Computed values

K3Sr(BO3)2 (P-3m1); r²SCAN; volume-normalized absorption cross section of a small nanosphere in water (400–700 nm): 0.14 μm²/μm³; volume-normalized absorption cross section of a small nanosphere in water (700–1350 nm): 6.3 μm²/μm³
Hf2 Pd3 Sc1 (P4/mmm); r²SCAN; volume-normalized absorption cross section of a small nanosphere in water (400–700 nm): 32 μm²/μm³; volume-normalized absorption cross section of a small nanosphere in water (700–1350 nm): 5.6 μm²/μm³
Ni9 Ta1 Y2 (P4/mmm); r²SCAN; volume-normalized absorption cross section of a small nanosphere in water (400–700 nm): 8.8 μm²/μm³; volume-normalized absorption cross section of a small nanosphere in water (700–1350 nm): 2.0 μm²/μm³
Au1 Ca6 In2 (P4_2/mnm); r²SCAN; volume-normalized absorption cross section of a small nanosphere in water (400–700 nm): 39 μm²/μm³; volume-normalized absorption cross section of a small nanosphere in water (700–1350 nm): 4.5 μm²/μm³
Zr2Zn (I4/mmm); r²SCAN; volume-normalized absorption cross section of a small nanosphere in water (400–700 nm): 13 μm²/μm³; volume-normalized absorption cross section of a small nanosphere in water (700–1350 nm): 4.5 μm²/μm³
Fe4 Mo1 Pt1 (F-43m); r²SCAN; volume-normalized absorption cross section of a small nanosphere in water (400–700 nm): 9.7 μm²/μm³; volume-normalized absorption cross section of a small nanosphere in water (700–1350 nm): 3.6 μm²/μm³
Co1 Ga1 Ir1 Mg1 (F-43m); r²SCAN; volume-normalized absorption cross section of a small nanosphere in water (400–700 nm): 20 μm²/μm³; volume-normalized absorption cross section of a small nanosphere in water (700–1350 nm): 4.2 μm²/μm³
Ag2 Al1 Zn1 (Pmm2); r²SCAN; volume-normalized absorption cross section of a small nanosphere in water (400–700 nm): 13 μm²/μm³; volume-normalized absorption cross section of a small nanosphere in water (700–1350 nm): 2.7 μm²/μm³
BaRhSiN (P4/nmm); r²SCAN; volume-normalized absorption cross section of a small nanosphere in water (400–700 nm): 19 μm²/μm³; volume-normalized absorption cross section of a small nanosphere in water (700–1350 nm): 6.7 μm²/μm³
Cu1 Ir3 Sb4 Sr2 (P-4m2); r²SCAN; volume-normalized absorption cross section of a small nanosphere in water (400–700 nm): 27 μm²/μm³; volume-normalized absorption cross section of a small nanosphere in water (700–1350 nm): 7.3 μm²/μm³
Zr4CON2 (P2/m); r²SCAN; volume-normalized absorption cross section of a small nanosphere in water (400–700 nm): 42 μm²/μm³; volume-normalized absorption cross section of a small nanosphere in water (700–1350 nm): 2.8 μm²/μm³
Bi2 Li3 Nd1 (P-3m1); r²SCAN; volume-normalized absorption cross section of a small nanosphere in water (400–700 nm): 11 μm²/μm³; volume-normalized absorption cross section of a small nanosphere in water (700–1350 nm): 2.6 μm²/μm³
Cr3 V1 (Cmcm); r²SCAN; volume-normalized absorption cross section of a small nanosphere in water (400–700 nm): 7.2 μm²/μm³; volume-normalized absorption cross section of a small nanosphere in water (700–1350 nm): 4.7 μm²/μm³
VPd2 (Immm); r²SCAN; volume-normalized absorption cross section of a small nanosphere in water (400–700 nm): 9.4 μm²/μm³; volume-normalized absorption cross section of a small nanosphere in water (700–1350 nm): 3.6 μm²/μm³
La4Sn (Imma); r²SCAN; volume-normalized absorption cross section of a small nanosphere in water (400–700 nm): 16 μm²/μm³; volume-normalized absorption cross section of a small nanosphere in water (700–1350 nm): 4.0 μm²/μm³
Sc2Pt5Ga (Pbam); r²SCAN; volume-normalized absorption cross section of a small nanosphere in water (400–700 nm): 10 μm²/μm³; volume-normalized absorption cross section of a small nanosphere in water (700–1350 nm): 2.9 μm²/μm³
Al1 Au4 Sr1 Zn2 (R-3m); r²SCAN; volume-normalized absorption cross section of a small nanosphere in water (400–700 nm): 15 μm²/μm³; volume-normalized absorption cross section of a small nanosphere in water (700–1350 nm): 2.9 μm²/μm³
O6 Sb1 Sc1 Ta1 (P4_2nm); r²SCAN; volume-normalized absorption cross section of a small nanosphere in water (400–700 nm): 9.0 μm²/μm³; volume-normalized absorption cross section of a small nanosphere in water (700–1350 nm): 6.7 μm²/μm³
TaNiAs (Pnma); r²SCAN; volume-normalized absorption cross section of a small nanosphere in water (400–700 nm): 12 μm²/μm³; volume-normalized absorption cross section of a small nanosphere in water (700–1350 nm): 5.1 μm²/μm³
Ag6 Au5 In1 (Immm); r²SCAN; volume-normalized absorption cross section of a small nanosphere in water (400–700 nm): 32 μm²/μm³; volume-normalized absorption cross section of a small nanosphere in water (700–1350 nm): 1.2 μm²/μm³
BaLa4Te5 (C2/m); r2SCAN+rVV10; volume-normalized absorption cross section of a small nanosphere in water (400–700 nm): 14 μm²/μm³; volume-normalized absorption cross section of a small nanosphere in water (700–1350 nm): 24 μm²/μm³
Pd9 Rh3 Ta4 (P-6m2); r²SCAN; volume-normalized absorption cross section of a small nanosphere in water (400–700 nm): 6.6 μm²/μm³; volume-normalized absorption cross section of a small nanosphere in water (700–1350 nm): 2.2 μm²/μm³
B2 C1 Fe2 Y1 (I4/mmm); r²SCAN; volume-normalized absorption cross section of a small nanosphere in water (400–700 nm): 16 μm²/μm³; volume-normalized absorption cross section of a small nanosphere in water (700–1350 nm): 6.9 μm²/μm³
ZrTaSn (I4/mmm); r²SCAN; volume-normalized absorption cross section of a small nanosphere in water (400–700 nm): 15 μm²/μm³; volume-normalized absorption cross section of a small nanosphere in water (700–1350 nm): 5.1 μm²/μm³
In1 Ru5 Sc4 (P4/mmm); r²SCAN; volume-normalized absorption cross section of a small nanosphere in water (400–700 nm): 16 μm²/μm³; volume-normalized absorption cross section of a small nanosphere in water (700–1350 nm): 8.2 μm²/μm³
Ti3Ni2IrAl3 (P-62m); r²SCAN; volume-normalized absorption cross section of a small nanosphere in water (400–700 nm): 12 μm²/μm³; volume-normalized absorption cross section of a small nanosphere in water (700–1350 nm): 3.7 μm²/μm³
As2 P3 S1 Th6 (C2/m); r2SCAN+rVV10; volume-normalized absorption cross section of a small nanosphere in water (400–700 nm): 20 μm²/μm³; volume-normalized absorption cross section of a small nanosphere in water (700–1350 nm): 14 μm²/μm³
Ga1 Mg5 Y6 (Cmmm); r²SCAN; volume-normalized absorption cross section of a small nanosphere in water (400–700 nm): 18 μm²/μm³; volume-normalized absorption cross section of a small nanosphere in water (700–1350 nm): 6.0 μm²/μm³
Au1 Ca1 Ge2 Pt1 (P4/nmm); r²SCAN; volume-normalized absorption cross section of a small nanosphere in water (400–700 nm): 25 μm²/μm³; volume-normalized absorption cross section of a small nanosphere in water (700–1350 nm): 6.4 μm²/μm³
C1 Se1 V2 (P6_3/mmc); r²SCAN; volume-normalized absorption cross section of a small nanosphere in water (400–700 nm): 15 μm²/μm³; volume-normalized absorption cross section of a small nanosphere in water (700–1350 nm): 6.2 μm²/μm³
Al4 Ir2 La1 Pd1 (R-3m); r²SCAN; volume-normalized absorption cross section of a small nanosphere in water (400–700 nm): 21 μm²/μm³; volume-normalized absorption cross section of a small nanosphere in water (700–1350 nm): 5.7 μm²/μm³
In1 Sr3 Zn2 (P4/mmm); r²SCAN; volume-normalized absorption cross section of a small nanosphere in water (400–700 nm): 34 μm²/μm³; volume-normalized absorption cross section of a small nanosphere in water (700–1350 nm): 7.3 μm²/μm³